Computed values

TaWO4 (Cm), neutral W-on-Ta antisite, 36-atom cell by rVV10 => density of states within about 0.4 eV of the Fermi level 0.300 states/eV per atom